First-principles data

1. orthorhombic AlYSr2O5 [Pnma]: r2SCAN volume per atom 15.1 Å³ per atom
2. CaHg2O3 [C2/m]: r2SCAN volume per atom 17.3 Å³ per atom